HSE run on cubic NaPt3O4 [#223], point defect Sn_Pt, 1-in-12 replacement finished: D(E) averaged from about 0.4 eV below to about 0.4 eV above EF = 0.092 states/eV per atom
GGA-PBEsol run on cubic PtBiSe [#198] finished: D(E) averaged from about 0.4 eV below to about 0.4 eV above EF = 0.432 states/eV per atom